Computed values

Q: What does rev-vdW-DF2 give for the reaction Ni(EtCp)2* + H* → Ni(EtCp)* + EtCpH* on Si-terminated NiSi2(111) (EtCpH: 1-ethylcyclopentadiene) (remark: this method missed its lab check; the path may rise further; only an estimate, as no saddle converged)?
A: The activation energy relative to the separately adsorbed reactants is 1.18 eV.

Q: What does r²SCAN+rVV10//rev-vdW-DF2 give for the reaction Mo(N(CH3)2)4* + O* → Mo(CH3NCH2)(N(CH3)2)3* + OH* on Mo(321) (remark: the same calculation in rev-vdW-DF2 missed its lab check)?
A: The activation energy relative to the separately adsorbed reactants is 1.08 eV.